DFT-r2SCAN predicts that a substitutional H impurity at the P site in ordered Ga$_{0.75}$Al$_{0.25}$P (P-43m) (chemically ordered alloy) has a d$_{min}$(H–Ga), q = -2 of 1.56 Å and a displacement of H from the lattice site in charge state -2 of 1.08 Å.